First-principles data

Ta₅Ru₆Rh (Immm), (011) slab
functional: r2SCAN
electron work function: 4.20 eV

Cu₃Sn (P6₃/mmc), (303̄1) slab
functional: r2SCAN
electron work function: 4.55 eV